Calculated properties

compound, space group, case, method, formation energy E_f [eV]
CaCu2GaGe, Imm2, "neutral Cu-on-Ge antisite, 25-atom cell, from the pure elements", GGA-PBEsol, 1.13